Calculated properties

| formula | space group | case | method | remark | result |
|---|---|---|---|---|---|
| 2H-MoSe$_{2}$ | P6$_{3}$/mmc | interstitial Cr atom | r2SCAN+rVV10 with HSE06 band edges | a lower state may be missing; a charge may not be stable; a further charge may be stable | highest stable charge 2 e |
| SiC | P63mc | 6H polytype, in shear on (0001) along [1-100], other stresses relaxed | GGA-PBEsol | the same calculation in r2SCAN missed its lab check | ideal shear strength (first peak of the true stress) 27.4 GPa |